1. HfV in Pm-3m, ↑↑↓↓ spin order: r²SCAN (remark: doubtful) energy relative to the ferromagnetically initialized solution -105.5 meV per V atom